Relaxed structures from a DFT study of the gas-phase ligand exchange TaH3F2 + BH3 → TaH4F + BH2F

They can include metastable forms and fragments. Learned potentials proposed many of the starting structures.

The reactants' complex (1 B, 2 F, 6 H and 1 Ta atoms, singlet), relaxed in ωB97X-D3(BJ):
10
pbc="F F F"
Ta -0.587 0.364 0.529
F -1.49 1.546 1.668
F -1.909 -0.954 0.616
H -0.703 1.642 -0.663
H 0.688 0.407 1.728
H 1.179 0.506 -0.424
B 0.858 -0.647 -0.833
H 0.607 -1.258 0.243
H 1.654 -1.149 -1.554
H -0.295 -0.456 -1.311
